Computed values

Compound & Symmetry & Case & Theory & Change in volume [%] \\
\hline
tetragonal MnNa4N2S & P4/mmm, no. 123 & at 3 GPa & r²SCAN & -4.545 \\